Calculated properties

tetragonal HfSiSe in No. 129, (001) biaxial strain, ε = -1%; HSE06; calculated bandgap energy 0.0 eV
rhombohedral ordered Mg<sub>0.8</sub>Cd<sub>0.2</sub>S in No. 160, fixed Mg<sub>4</sub>CdSe<sub>5</sub> cell; r²SCAN; hole effective mass (harmonic mean over directions) 0.695 m_0